Simulation summary

[SevenNet-l3i5 (machine-learned potential)] Li3In (110) surface (Fm-3m), 9.4 Å thick: surface formation energy = 0.48 J/m^2
[DFT (LDA)] tetragonal HfO2 (100) surface, 5.3 Å thick (remark: doubtful: it includes the strain energy of another functional's geometry): surface formation energy = 2.17 J/m^2
[PET-MAD-S 1.6 (machine-learned potential)] W3Mo (Cmmm), (010) surface, 4.4 Å film: surface formation energy = 3.31 J/m^2
[DFT-PBE] NiIn2 (101) surface (I4/mcm), 10.5 Å thick: surface formation energy = 0.67 J/m^2
[DFT-PBEsol] TiCo (Pm-3m), (110) surface, 8.3 Å film: surface formation energy = 1.98 J/m^2
[DFT-PBE] FeSb (P63/mmc), (11-20) surface, 6.0 Å film: surface formation energy = 1.21 J/m^2
[TPSS] alpha-CsCl (Pm-3m), (110) surface, 5.8 Å film (remark: doubtful: it includes the strain energy of another functional's geometry): surface formation energy = 0.10 J/m^2
[DFT-PBEsol] LiNiAl2 (110) surface (Fm-3m), 6.2 Å thick (remark: doubtful: it includes the strain energy of another functional's geometry): surface formation energy = 1.41 J/m^2
[DFT-PBEsol] YP (001) surface (Fm-3m), 5.6 Å thick: surface formation energy = 0.85 J/m^2
[PET-OMat-S (machine-learned potential)] orthorhombic PtSi (Pnma), (001) surface, 6.0 Å film: surface formation energy = 1.24 J/m^2
[DFT-PBEsol] IrRhAl2 (110) surface (P4/mmm), 8.4 Å thick: surface formation energy = 2.15 J/m^2
[DFT-PBE] ordered Zr0.5Ti0.5N (11-20) surface (R-3m), 6.3 Å thick: surface formation energy = 2.51 J/m^2
[DFT (LDA)] ordered Ga0.8Al0.2Sb (100) surface (Imm2), 8.7 Å thick: surface formation energy = 0.67 J/m^2
[optB88-vdW] BaZnOS (100) surface (Cmcm), 9.8 Å thick (remark: doubtful: it includes the strain energy of another functional's geometry): surface formation energy = 1.08 J/m^2
[DFT (LDA)] InScO3 (P63/mmc), (10-10) surface, 6.0 Å film (remark: doubtful: it includes the strain energy of another functional's geometry): surface formation energy = 1.26 J/m^2
[MS2] hcp Al (10-10) surface (P6_3/mmc), 7.4 Å thick (remark: doubtful: it includes the strain energy of another functional's geometry): surface formation energy = 0.98 J/m^2; vs lab value: Al (Fm-3m): mean surface energy = 1.1 J/m² (300 K, approximate)
[PET-OMat-S (machine-learned potential)] MnNbP2 (10-10) surface (P-3m1), 11.3 Å thick: surface formation energy = 1.37 J/m^2
[DFT-r2SCAN] TaNbO5 (010) surface (P2_1/m), 3.8 Å thick (remark: doubtful: it includes the strain energy of another functional's geometry): surface formation energy = 0.63 J/m^2
[DFT-PBE] VNbO4 (P21/c), (010) surface, 4.7 Å film (remark: doubtful: it includes the strain energy of another functional's geometry): surface formation energy = 0.88 J/m^2
[PET-OMat-S+D3(BJ) (machine-learned potential)] Cd2ZnS3 (100) surface (C2), 6.0 Å thick: surface formation energy = 0.61 J/m^2
[DFT-PBE] FeTeS (010) surface (Pmn2_1), 9.6 Å thick (remark: doubtful: it includes the strain energy of another functional's geometry): surface formation energy = 1.11 J/m^2
[SevenNet-0 (machine-learned potential)] TiC (10-10) surface (P6_3/mmc), 12.4 Å thick: surface formation energy = 2.06 J/m^2; vs lab value: TiC (Fm-3m): mean surface energy = 1.19 J/m² (polycrystal)
[DFT-PBE] RuNiGe2 (Pmn21), (100) surface, 7.9 Å film: surface formation energy = 1.55 J/m^2
[DFT-PBEsol] Y2HfO5 (001) surface (Cmcm), 5.4 Å thick (remark: doubtful: it includes the strain energy of another functional's geometry): surface formation energy = 1.43 J/m^2